Simulation summary

orthorhombic BaHoCo4O7 (space group Cmc21, no. 36) by r2SCAN+U shifted to the HSE06 gap => refractive index at long wavelengths 2.06, electronic permittivity 4.24, refractive index at 589 nm 2.26, birefringence at long wavelengths 0.046, birefringence at 589 nm 0.058, onset of direct absorption at 1 per μm 2.18 eV
monoclinic Ac2Mn2S5 (space group C2/m, no. 12) by r2SCAN shifted to the HSE06 gap => refractive index at long wavelengths 2.50, electronic permittivity 6.26, refractive index at 589 nm 2.69, birefringence at long wavelengths 0.088, birefringence at 589 nm 0.151, onset of direct absorption at 1 per μm 2.46 eV
triclinic ordered Mg0.5Hg0.5Se (space group P1, no. 1) by r2SCAN+rVV10 shifted to the HSE06 gap => refractive index at long wavelengths 2.61, electronic permittivity 6.80, refractive index at 589 nm 3.00, birefringence at long wavelengths 0.393, birefringence at 589 nm 0.506, onset of direct absorption at 1 per μm 1.82 eV
tetragonal YInV2O8 (space group I-4m2, no. 119) by r2SCAN shifted to the HSE06 gap => refractive index at long wavelengths 2.08, electronic permittivity 4.34, refractive index at 589 nm 2.14, birefringence at long wavelengths 0.159, birefringence at 589 nm 0.173, Abbe number 25
Rb2ThI2Cl4 (space group I4/mmm) by r2SCAN+rVV10 shifted to the HSE06 gap => refractive index at long wavelengths 1.79, electronic permittivity 3.20, refractive index at 589 nm 1.83, birefringence at long wavelengths 0.057, birefringence at 589 nm 0.069, Abbe number 29
tetragonal ScSnNbO6 (space group P42nm, no. 102) by r2SCAN shifted to the HSE06 gap => refractive index at long wavelengths 2.11, electronic permittivity 4.45, refractive index at 589 nm 2.17, birefringence at long wavelengths 0.115, birefringence at 589 nm 0.120, Abbe number 28
trigonal BaCa2Bi2 (space group P-3m1, no. 164) by r2SCAN shifted to the HSE06 gap + spin-orbit coupling => refractive index at long wavelengths 2.98, electronic permittivity 8.86, refractive index at 589 nm 3.51, birefringence at long wavelengths 0.055, birefringence at 589 nm 0.729, onset of direct absorption at 1 per μm 1.40 eV
tetragonal Mn2ZrF8 (space group I-4, no. 82) by r2SCAN+U shifted to the HSE06 gap => refractive index at long wavelengths 1.56, electronic permittivity 2.44, refractive index at 589 nm 1.58, birefringence at long wavelengths 0.007, birefringence at 589 nm 0.008, Abbe number 67
orthorhombic FeAlTiO5 (space group Cmc21, no. 36) by r2SCAN+U shifted to the HSE06 gap => refractive index at long wavelengths 2.07, electronic permittivity 4.27, refractive index at 589 nm 2.13, birefringence at long wavelengths 0.089, birefringence at 589 nm 0.104, Abbe number 21
orthorhombic CsRb2NpO5 (space group Immm, no. 71) by r2SCAN shifted to the HSE06 gap + spin-orbit coupling => refractive index at long wavelengths 1.85, electronic permittivity 3.41, refractive index at 589 nm 1.90, birefringence at long wavelengths 0.022, birefringence at 589 nm 0.023, Abbe number 16
triclinic C24H16Cl4Cu2FeN8 (space group P-1, no. 2) by r2SCAN+rVV10 shifted to the HSE06 gap => refractive index at long wavelengths 1.89, electronic permittivity 3.58, refractive index at 589 nm 1.97, birefringence at long wavelengths 0.308, birefringence at 589 nm 0.339, Abbe number 15
C10H11ClCuN4O (space group P-1) by r2SCAN+rVV10 shifted to the HSE06 gap => refractive index at long wavelengths 1.75, electronic permittivity 3.07, refractive index at 589 nm 1.79, birefringence at long wavelengths 0.257, birefringence at 589 nm 0.291, Abbe number 26
triclinic GeAsP (space group P1, no. 1) by r2SCAN+rVV10 shifted to the HSE06 gap => refractive index at long wavelengths 3.85, electronic permittivity 14.8, refractive index at 589 nm 4.60, birefringence at long wavelengths 0.341, birefringence at 589 nm 0.602, onset of direct absorption at 1 per μm 1.16 eV
monoclinic FeP4 (space group P21/c, no. 14) by r2SCAN shifted to the HSE06 gap => refractive index at long wavelengths 3.71, electronic permittivity 13.8, refractive index at 589 nm 4.35, birefringence at long wavelengths 0.144, birefringence at 589 nm 0.406, onset of direct absorption at 1 per μm 1.87 eV
triclinic LiMn2(PO4)2·2H2O (space group P1, no. 1) by r2SCAN+U shifted to the HSE06 gap => refractive index at long wavelengths 1.69, electronic permittivity 2.87, refractive index at 589 nm 1.74, birefringence at long wavelengths 0.156, birefringence at 589 nm 0.192, onset of direct absorption at 1 per μm 2.33 eV
orthorhombic Ca2ThH8 (space group Immm, no. 71) by r2SCAN shifted to the HSE06 gap => refractive index at long wavelengths 2.30, electronic permittivity 5.29, refractive index at 589 nm 2.44, birefringence at long wavelengths 0.105, birefringence at 589 nm 0.145, onset of direct absorption at 1 per μm 3.30 eV
triclinic MgCrP2O7 (space group P-1, no. 2) by r2SCAN+U shifted to the HSE06 gap => refractive index at long wavelengths 1.63, electronic permittivity 2.66, refractive index at 589 nm 1.65, birefringence at long wavelengths 0.030, birefringence at 589 nm 0.031, Abbe number 67
monoclinic PdBr3 (space group C2/c, no. 15) by r2SCAN+rVV10 shifted to the HSE06 gap => refractive index at long wavelengths 3.75, electronic permittivity 14.0, refractive index at 589 nm 3.24, birefringence at long wavelengths 1.045, birefringence at 589 nm 0.850, onset of direct absorption at 1 per μm 1.34 eV
cubic Cs3AlH6 (space group Fm-3m, no. 225) by r2SCAN shifted to the HSE06 gap => refractive index at long wavelengths 1.81, electronic permittivity 3.26, refractive index at 589 nm 1.85, Abbe number 23, onset of direct absorption at 1 per μm 4.12 eV, calculated onset above band gap 0.69 eV
trigonal MgGaAlF6 (space group P312, no. 149) by r2SCAN shifted to the HSE06 gap => refractive index at long wavelengths 1.50, electronic permittivity 2.24, refractive index at 589 nm 1.52, birefringence at long wavelengths 0.003, birefringence at 589 nm 0.006, Abbe number 36
monoclinic Cs2UAs2S6 (space group C2/m, no. 12) by r2SCAN+rVV10 shifted to the HSE06 gap => refractive index at long wavelengths 2.37, electronic permittivity 5.60, refractive index at 589 nm 2.94, birefringence at long wavelengths 0.256, birefringence at 589 nm 0.810, onset of direct absorption at 1 per μm 2.06 eV
orthorhombic AgBi2InS5 (space group Cmc21, no. 36) by r2SCAN shifted to the HSE06 gap => refractive index at long wavelengths 2.96, electronic permittivity 8.75, refractive index at 589 nm 3.34, birefringence at long wavelengths 0.149, birefringence at 589 nm 0.191, onset of direct absorption at 1 per μm 2.40 eV
monoclinic K2Sc2PuS6 (space group C2/m, no. 12) by r2SCAN+rVV10 shifted to the HSE06 gap => refractive index at long wavelengths 2.25, electronic permittivity 5.08, refractive index at 589 nm 2.49, birefringence at long wavelengths 0.285, birefringence at 589 nm 0.580, onset of direct absorption at 1 per μm 2.17 eV
rhombohedral CoFe3Cr2(PO4)6 (space group R3, no. 146) by r2SCAN+U shifted to the HSE06 gap => refractive index at long wavelengths 1.86, electronic permittivity 3.45, refractive index at 589 nm 1.93, birefringence at long wavelengths 0.008, birefringence at 589 nm 0.008, Abbe number 12